Computed values

compound, case, functional, remark, oxygen 1s ionisation energy referred to the adsorbate-free surface's vacuum level after calibration against a single measured line [eV], O 1s core-level shift with respect to the substrate line [eV]
bare monoclinic-phase HfO2 (-111) substrate, "O atom (bonded to C, and to Hf of the surface) of intact adsorbed acetic acid, adsorbed at a surface density of 0.76 × 10¹⁴ per cm²", PBEsol ΔSCF on r²SCAN+rVV10 geometries, "its lab check passed, but had no case like this; at best metastable, as a reacted form is lower", 536.37, 0.72
α-cristobalite SiO2(101) with 4.9 Q³ silanols/nm², "O atom (bonded to C and Al; accepting an H bond from O; one of 2 alike) of intact adsorbed Al(OMe)3, adsorbed at a surface density of 0.61 × 10¹⁴ per cm²", PBEsol ΔSCF on r²SCAN+rVV10 geometries, "its lab check passed, but had no case like this", 537.15, -0.79
hydroxylated α-Al2O3(0001) surface with 15.3 bridging OH groups per nm², "surface O atom (bonded to H and 2 Al, and to Al of the adsorbate; donating 2 H bonds to O; 0.1 Å above the adsorbate-free surface's top heavy atom) beside the adsorbed product of the step O-AlMe2* + O3 → O-AlMe(OOOMe)* (earlier: AlMe3 monomer binds at O-H and loses Me as CH4), adsorbed at a surface density of 0.73 × 10¹⁴ per cm²", PBEsol ΔSCF on r²SCAN+rVV10 geometries, "its lab check passed, but had no case like this; the product may have lower forms", 536.21, 1.87